Computed values

Within DFT-r2SCAN, the boron-hydrogen pair (B_In–Hᵢ) in zincblende indium phosphide (charge -1, atom: P with 1 B at 2.05 Å and 3 In at 2.57 to 2.60 Å, 2.0 Å from the defect) is found to have a ground-state q_Bader(P) of -0.73 e and a Bader charge difference Δq of P (defective minus pristine crystal) of 0.09 e.
Within DFT-r2SCAN, the gallium-phosphorus pair (Ga_Ge–P_Ge) in germanium-I (at the measured lattice, charge 0, atom: P with 3 Ge at 2.40 Å and 1 Ga at 2.41 Å, part of the defect) is found to have a ground-state q_Bader(P) of -0.65 e.
The phosphorus interstitial (Pᵢ) in tantalum nitride (P-62m) (ground-state configuration, P substitutes on the N sublattice and kicks the N atom out, 5 N + 5 Ta nearest neighbours, N atoms displaced from ideal positions) was studied in DFT-r2SCAN, where its P Bader charge equals -1.07 e and its Bader atomic volume of phosphorus equals 14.4 Å³.
Within DFT-r2SCAN, the phosphorus interstitial (Pᵢ) in molybdenum disilicide (I4/mmm) (alternative low-energy site, P coordinated by 4 Si and 3 Mo, 0.73 Å from the nearest ideal Si position, with host Si displaced off-lattice) is found to have a P Bader charge of -1.45 e and a Bader atomic volume of phosphorus of 15.0 Å³.
The phosphorus-beryllium pair (P_N–Beᵢ) in wurtzite gallium nitride (P6₃mc) (charge +2, atom: P with 4 Ga at 2.20 to 2.23 Å, part of the defect) was studied in DFT-r2SCAN, where its ground-state q_Bader(P) equals -1.05 e.